antipolar Pbca phase of ZrO2 with Sr substituted on 6.25% of the cation sites and 3.12% of the O sites vacant for charge compensation, 0% biaxial strain relative to the polar phase's (111) plane, lowest-energy orientation for this phase, one Zr30Sr2O62 SQS cell
functional: HSE06 on r2SCAN+rVV10 geometries
remark: not checked against measurements
highest occupied electronic level measured from that of the polar Pca2_1 film, with energies lined up at the anions: -0.06 eV
conduction band edge relative to that of the polar Pca21 film, with levels aligned at the anions: 0.18 eV

antipolar orthorhombic (Pbca) ZrO2 with Ga on 6.25% of the cation sites and compensating vacancies on 1.56% of the O sites, clamped to the polar phase's (111) plane at +1% biaxial strain, in its own lowest orientation, one quasi-random Zr30Ga2O63 cell
functional: HSE06 on r2SCAN+rVV10 geometries
remark: not checked against measurements
highest occupied electronic level measured from that of the polar Pca2_1 film, with energies lined up at the anions: -0.05 eV
conduction band edge relative to that of the polar Pca21 film, with levels aligned at the anions: 0.13 eV

antipolar Pbca phase of Hf0.5Zr0.5O2 with Al substituted on 12.5% of the cation sites and 3.12% of the O sites vacant for charge compensation, 0% biaxial strain relative to the polar phase's (111) plane, lowest-energy orientation for this phase, one Hf14Zr14Al4O62 SQS cell
functional: HSE06 on r2SCAN+rVV10 geometries
remark: not checked against measurements; the polar phase is strongly distorted; a more distorted form of the stress-free polar phase is lower
highest occupied electronic level measured from that of the polar Pca2_1 film, with energies lined up at the anions: 0.05 eV
conduction band edge relative to that of the polar Pca21 film, with levels aligned at the anions: 0.50 eV

Al-doped monoclinic HfO2 (P21/c) with Al on 12.5% of cation sites and charge-compensating vacancies on 3.12% of O sites, 0% biaxial strain relative to the polar phase's (111) plane, lowest-energy orientation for this phase, one Hf28Al4O62 SQS cell
functional: HSE06 on r2SCAN+rVV10 geometries
remark: not checked against measurements; a more distorted form of the stress-free polar phase is lower
highest occupied electronic level measured from that of the polar Pca2_1 film, with energies lined up at the anions: -0.04 eV
conduction band edge relative to that of the polar Pca21 film, with levels aligned at the anions: -0.14 eV